crystal; symmetry; theory; remark; highest zone-center phonon frequency [cm⁻¹]
Zr2CN; P4/mmm; PET-MAD-S 1.6 (machine-learned potential); without LO-TO splitting; 476